We ran HSE06 on an O vacancy with added H near the interface of Al2O3 on As-terminated In0.5Ga0.5As(001) (2.8 Å into the amorphous Al2O3 from interface 1, the upper As-terminated (001) face of In0.5Ga0.5As against Al2O3) (remark: one site in one model; one charge is only metastable; the glass itself may hold the carrier; this method missed its lab check) and found that its E(+1/0) − E_V, with E_V of In₀.₅Ga₀.₅As is 1.26 eV.